First-principles data

## Bi2 Hf6 P1 [P-62m]
MACE-MPA-0 (machine-learned potential) results
bulk modulus: 134 GPa

## Co1 Mn3 Si4 Y2 [P-4m2]
PET-OMat-S (machine-learned potential) results
bulk modulus: 125 GPa

## Ca2LuPt7P3 [I-4m2]
SevenNet-l3i5 (machine-learned potential) results
bulk modulus: 144 GPa

## Co1 Mn7 [Fm-3m]
HSE06 results
remark: not the ground state; doubtful
bulk modulus: 306 GPa

## Ni4 Pd1 Pt3 [P4mm]
PET-OMat-S (machine-learned potential) results
bulk modulus: 205 GPa

## Co1 Ga1 Ni1 Ru1 [F-43m]
MACE-MPA-0 (machine-learned potential) results
bulk modulus: 195 GPa

## Co4 Ni1 Ru1 [P-6m2]
GGA-PBEsol results
bulk modulus: 251 GPa

## Rb2GeH5F [I4mm], on the lattice of Rb2SiH5F
PET-MAD-S 1.6 (machine-learned potential) results
bulk modulus: 20 GPa

## Al1 As3 Ga5 N3 [P3m1]
SevenNet-0 (machine-learned potential) results
bulk modulus: 57 GPa

## Co1 Pt3 Si4 Sr2 [P-4m2]
r²SCAN results
bulk modulus: 116 GPa

## HgZn3Se2Te2 [Pmm2]
PET-OMat-S+D3(BJ) (machine-learned potential) results
bulk modulus: 52 GPa

## Bi1 S4 Ta1 [P2/m]
LDA results
bulk modulus: 45 GPa